- Ba4SiGe3 [Cm], +1.6% uniaxial strain along [010], other dimensions held: rev-vdW-DF2 D(E) averaged from about 0.2 eV below to about 0.2 eV above EF 0.348 states/eV per atom
- rock-salt ScN [Fm-3m], +1.5% biaxial strain in the (110) plane: PBEsol D(E) averaged from about 0.2 eV below to about 0.2 eV above EF 0.028 states/eV per atom, strain energy 7.457 meV atom⁻¹, average in-plane stress (tensile positive) 7.001 GPa